Computed values

With ωB97M-V/SMD//B3LYP-D4, we obtain for the intermediate in the aqueous cleavage of the Si-Ge bond of Si(GeH3)2(OH)-GeH3 (a cluster model of SiGe) by water (helped by H3PO4) (3 further explicit waters, etchant at 1 mol/L, direct path with no adduct; at this point: with the bond broken and a new group on the center) an intrinsic atomic orbital charge on the central Si of 1.08 e and an intrinsic atomic orbital charge on the leaving Ge of -0.33 e. Calculations on the third transition state in the aqueous cleavage of the Si-Si bond of Si(OH)3-Si(SiH3)2GeH3 (a cluster model of SiGe) by HF2⁻ (3 further explicit waters, etchant at 1 mol/L, associative path; at this point: H transfer) with ωB97M-V/SMD//B3LYP-D4 yield an intrinsic atomic orbital charge on the central Si of 1.99 e and an intrinsic atomic orbital charge on the leaving Si of -0.33 e.